DFT results

(101) AsFLaRh surface (P4/nmm), d_slab = 7.3 Å by HSE12s → conduction band minimum below the vacuum level 2.9 eV
BaCuSi (P213), (001) surface, 9.8 Å film by DFT (r2SCAN) → mean nearest-neighbour (NN) spacing 2.558 Å, slab thickness d between the centres of the outermost atoms 8.711 Å, minimum interatomic distance 2.241 Å
CoPd2Sc4Zn (R-3m), neutral O(i) center, 32-atom simulation cell by r2SCAN+rVV10 → N(E) within ~0.4 eV of EF 0.586 states/eV per atom
HfTiSi2O8 (Pm), S substituting for O (site 8 of 8), 1 in 32 by hybrid DFT (HSE06) → lattice parameter a 4.430 Å, length of lattice vector b 2.922 Å, lattice constant c 9.069 Å, ⟨d⟩ from the doped site to its 3 NNs 2.231 Å, relative change in volume per atom 2.621 %
zincblende BP, Cu substitutional on B, doped with 3.7% copper by DSH (remark: doubtful: the moment doesn't fit the electron count, so bands are partly filled on this k-mesh) → calculated largest gap near EF 0.747 eV, calculated ε(lowest unoccupied) − ε(highest occupied) 0.000 eV, net μ_spin per cell 0.750 μB, largest local spin magnetic moment μ_spin 0.132 μB; vs experiment: undoped BP (F-43m): band gap = 2.1 eV (indirect)
BO3Sb, Ti(Sb) center in a sheet, 1/6 substitution by HISS (remark: doubtful) → conduction band minimum below the vacuum level 1.6 eV
Pd2Ta3 (I4/mmm) by r2SCAN-L → N(E) within ~0.4 eV of EF 0.732 states/eV per atom
Sc8As2SeS5 (Immm) by DFT (r2SCAN) → ΔHf -2.0 eV atom⁻¹
(11-20) Br6CdCsY surface (P312), d_slab = 14.3 Å by DFT (r2SCAN) → conduction band minimum below the vacuum level 3.5 eV
AuN2SbTi4 (P-6m2), neutral V(Sb) center, relative to the pure elements, supercell of 32 atoms by DFT (r2SCAN) (remark: doubtful: the cell, or its vacuum, may be too small for this result) → E_f 0.3 eV
(10-10) IrNi surface (R-3m), d_slab = 5.3 Å by r2SCAN+rVV10 → N(E) within ~0.2 eV of EF 1.228 states/eV per atom, spin polarization near the Fermi level -27.67 %, largest local spin magnetic moment μ_spin 0.977 μB
Ca3Pt4Si2 (C2/m), Ga substituting for Si, 1 in 6 by DFT (PBEsol) → N(E) within ~0.4 eV of EF 0.475 states/eV per atom
As2HfNi2 (P-3m1) by DFT (r2SCAN) → N(E) within ~0.4 eV of EF 0.583 states/eV per atom
Y2ZnAl (P4/mmm), neutral H interstitial, 32-atom cell by DFT (r2SCAN) → N(E) within ~0.4 eV of EF 0.520 states/eV per atom
AgLa3Mg2 (P4/mmm), Zn(Ag) center, 1/4 substitution by hybrid DFT (HSE06) → substitution energy E_sub 0.0 eV
AgPt4 (R-3m) by DFT (PBEsol) → cell volume per atom 15 Å³/atom
SiTa2 (Pnma), Ru(Ta) center (10-fold site), 1/16 substitution by r2SCAN+rVV10 → N(E) within ~0.4 eV of EF 0.456 states/eV per atom
Ba2LaO6Ru (R-3), Ge(Ru) center, 1/4 substitution by r2SCAN+rVV10 (remark: not the ground state) → substitution energy E_sub -0.7 eV
AlAsGaSb (P3m1), neutral As(Sb) center, relative to the pure elements, supercell of 36 atoms by MS2 (remark: doubtful: it includes the strain energy of another functional's geometry) → E_f -0.7 eV
AlSn2Zr5 (C2/c), neutral Sn(Zr) center (15-fold site), relative to the pure elements, supercell of 32 atoms by PET-OMAD-S (machine-learned potential) → E_f 0.7 eV
(11-20) HgS2Zr surface (R-3m), d_slab = 7.2 Å by DFT (r2SCAN) → calculated E_gap 0.8 eV
ZrTiGe (I4/mmm), Hf substituting for Ti, 1 in 10 by DFT (r2SCAN) → N(E) within ~0.4 eV of EF 0.905 states/eV per atom
Mo2SSeTe4W (Cm) by rev-vdW-DF2 → ΔHf -0.4 eV atom⁻¹
Mo3NbSe6Te2 (P3m1), neutral Se(i) center, 36-atom simulation cell by OFR2 → N(E) within ~0.4 eV of EF 0.270 states/eV per atom
AsCu2O4 (I41/amd) by DFT (r2SCAN) → N(E) within ~0.4 eV of EF 0.297 states/eV per atom, spin polarization near the Fermi level -99.01 %, largest local spin magnetic moment μ_spin 0.391 μB
Pd5Se2Sn (I4/mmm), 2D sheet, 1-layer by r2SCAN+D3(BJ) → ΔHf -0.3 eV atom⁻¹
LaMg8Zn4 (I4/mmm), neutral V(Mg) center (12-fold site), 52-atom simulation cell by DFT (LDA) → N(E) within ~0.4 eV of EF 0.385 states/eV per atom
(110) Hf3Pd2Ti surface (P4mm), d_slab = 4.6 Å by DFT (PBEsol) → work function Φ 4.1 eV
MgLa2Ni3Sb4 (P-4m2), neutral Ni-on-Sb antisite (site 3 of 3), 30-atom cell by DFT (PBEsol) → N(E) within ~0.4 eV of EF 0.470 states/eV per atom
NaLiBe2P2 (P-3m1), Au substituting for Be, 1 in 8 by hybrid DFT (HSE06) → calculated largest gap near EF 1.017 eV, calculated ε(lowest unoccupied) − ε(highest occupied) 0.000 eV
LaNO2Sc2 (P-3m1), neutral C(i) center, 54-atom simulation cell by DFT (r2SCAN) → N(E) within ~0.4 eV of EF 0.215 states/eV per atom
ScOI, Br substituting for I (2-fold site) in a sheet, 12.5% Br by DFT (PBEsol) (remark: doubtful) → conduction band minimum below the vacuum level 3.8 eV